DFT results

compound	symmetry	system	method	remark	result
3C-SiC	-	Mg incorporated on the C sublattice, charge +4, Mg relaxed off the site, like an interstitial beside a vacancy, no free-carrier scattering	r²SCAN + T-matrix and Boltzmann transport	this method missed its lab check on dopants that give free carriers; the defect's scattering is probably a little low; may not be converged in the phonon mesh	threshold defect concentration (10% decrease in lattice thermal conductivity κ$_{lat}$, 300 K) 1.8e+18 cm^-3; threshold defect concentration (50% decrease in lattice thermal conductivity κ$_{lat}$, 300 K) 4e+19 cm^-3
surface reaction CH$_{2}$NH_ads → CH$_{2}$_ads + NH_ads on CoSi$_{2}$(111), Si termination	-	-	RPBE//rev-vdW-DF2	the barrier may be too low, as DFT didn't follow the whole path	E$_{a}$ from the adsorbed reactant 1.12 eV; E$_{TS}$ − E(gas-phase reactant) 0.23 eV
polar orthorhombic (Pca21) HfO2 with Al on 3.12% of the cation sites and Nb on 3.12% of the cation sites	-	stress-free, one quasi-random Hf30AlNbO64 cell, uniform polarization reversal with oxygen crossing the cation planes, through Pbcm	PBEsol	not checked against measurements	polarisation switching barrier 161.3 meV per formula unit; total energy change on polarization reversal with the dopant configuration frozen -1.7 meV per formula unit; c-axis spontaneous polarization, half the polarization change on switching 70.3 μC/cm²
amorphous 5:1:3 indium-gallium-zinc oxide	-	In atom (with a share of the trapped electrons; neighbours O at 2.10, 2.21, 2.27, 2.30 and 2.36 Å; nearest metal In at 2.75 Å; 2.64 Å from the defect) at interstitial H (charge -1; as a hydroxyl; nearest metals Zn at 2.6 Å, In at 2.6 Å, Zn at 3.0 Å, In at 3.0 Å and In at 3.2 Å)	r2SCAN	such values missed their lab check, which had only other elements; a learned potential made the glass; it may ionize in a larger cell; metals trap two of the electrons, and in HSE06 such forms are almost never as stable as charge +1; includes a lasting rearrangement of the glass	C_Q(¹¹⁵In) -254 MHz; EFG asymmetry parameter η 0.63
P at the Σ5 [001] symmetric tilt grain boundary with (210) boundary plane in fcc Rh	-	interstitial, 1.24 solute atoms per nm²	r²SCAN + Landauer transport	this method missed its lab check on pure metals' clean boundaries; may not be converged	excess specific resistance relative to the clean boundary 0.016 fΩ m²; resistance–area product (RA) 0.325 fΩ m²; 1 − T̄ (T̄ = mean electron transmission probability) 43.4 %; ballistic Landauer conductance per unit area 1.333 ×10¹⁵ S/m²
substitutional Cl at the O site in a-InGaZnO with In:Ga:Zn = 1:3:6	-	at an O site originally bonded to In at 2.12 Å, Zn at 2.15 Å, In at 2.29 Å, In at 2.41 Å	r2SCAN	a learned potential made the glass; not checked against measurements; one site in one model; includes a lasting rearrangement of the glass	transition level (-/+) below E$_{c}$ -0.09 eV
AlHMe2 adsorbed on β-Si3N4(0001) with 6.0 NH2 and 6.0 NH per nm²	-	coverage 0.67 per nm², intact	RPBE-D3//r²SCAN+rVV10	not checked against measurements; counts from the monomer, though the vapour can be largely dimers	E$_{ads}$ (negative for stable adsorption) -1.51 eV
TiAl$_{3}$	I4/mmm, #139	Mn incorporated on the Ti sublattice	RPBE on r²SCAN geometries	-	Mn magnetic moment 2.50 μB
layered hexagonal (held flat) AlN with Gd on 16.7% of the cation sites	-	clamped to the wurtzite phase's (0001) plane at -2% biaxial strain, one quasi-random Al40Gd8N48 cell	HSE06 on r²SCAN+rVV10 geometries	not checked against measurements; 4f levels left out	ΔE$_{v}$ (E$_{v}$ minus that of the wurtzite film, anion-referenced) 0.61 eV; ΔE$_{c}$ (conduction-band edge minus that of the wurtzite film, anion-referenced) -0.69 eV
InGaZnO$_{4}$	P2/m, #10	H in an interstitial position, with its cations ordered, in the lowest form on its migration path	PBEsol	a rival form or path lies close; not checked against measurements	relaxation volume in charge state +1 with the Fermi level at the valence band maximum 5.9 Å³; relaxation volume (charge state +1, electron reservoir at the CBM) 9.3 Å³
aqueous [Fe(CN)6]³⁻	-	octahedral, doublet, ligand bound by 6 C; ligand, in any protonation state: cyanide	B3LYP-D4/C-PCM with no outer waters	a species' energy may be somewhat high, as it was relaxed in another filling of its open shell	max. harmonic vib. freq. 2235 cm-1
BaCu$_{6}$As$_{2}$	P4/mmm, #123	r2SCAN structure	LAK	-	ρλ along the a axis at constant λ 16.0 ×10⁻¹⁶ Ω m²; ρ₀λ product along c (constant mean free path approximation) 24.8 ×10⁻¹⁶ Ω m²; ratio λ/⟨σ⟩ of mean free path to direction-averaged conductivity (constant λ) 18.1 ×10⁻¹⁶ Ω m²